Simulation summary

r2SCAN+rVV10 predicts that the Co₂Ni₃Pt₂(112̄0) surface [R3̄m, no. 166] (3.9 Å thick layer) (remark: doubtful: it includes the strain energy of another functional's geometry) has a surface energy γ of 2.5 J/m².